[PBEsol ΔSCF on r2SCAN+rVV10 geometries] bare β-Si3N4 (0001) surface, surface Si atom (bonded to 3 N, and to Si of the adsorbate; 0.1 Å below the adsorbate-free surface's top heavy atom) beside the adsorbed product of the step SiCl3* → SiCl2* + Cl* (earlier: Si2Cl6 dissociates at its bond to SiCl3; SiCl3 = trichlorosilyl), θ = 0.67 nm⁻² (remark: its lab check passed, but had no case like this; the surface is metastable, as it has a lower form; the product may have lower forms): binding energy E_b of the silicon 2p3/2 level with respect to the vacuum level of the surface without adsorbates (calibrated to one measured line) = 107.01 eV, ΔE_B(Si 2p3/2) relative to the substrate line = 0.29 eV
[harmonic transition-state theory on rev-vdW-DF2] reaction Ir(C2H4)2(Cp)* → Ir(cyclo[CCHCHCHCH])(C2H4)2* + H* on Ir(211) precovered with 7.7 O per nm², lateral cell area: 1.82 nm² (remark: this method missed its lab check on clean surfaces' barriers; may be too fast, as any rise to the separated fragments isn't counted): log10(k_f/s⁻¹) at 200 °C = 4.7, log10(k_f/s⁻¹) at 300 °C = 6.0, log10(k_f/s⁻¹) at 400 °C = 7.0
[HSE06] α-GaN, boron-on-gallium substitution next to an iron-on-gallium substitution, charge -1, spin 2, about C1 symmetry, nucleus: N with 3 Ga at 1.91 Å and 1 Fe at 2.06 Å, 2.06 Å from the atom with the most spin: local p-channel spin population (PAW-sphere projection) = 0.024 electrons
[HSE06-D3(BJ)//r2SCAN+rVV10] α-cristobalite SiO2(101) with 4.9 single silanols per nm², reaction O-SiHCl2* + OH → O-SiCl2(OH)* + H (ligand's substitution by a radical; following O-H* + SiHCl3 → O-SiHCl2* + HCl; the grafted Si is bonded to one O of the surface), 1.63 nm² cell (remark: not checked against measurements): reaction energy from separated reactants to separated products = -1.90 eV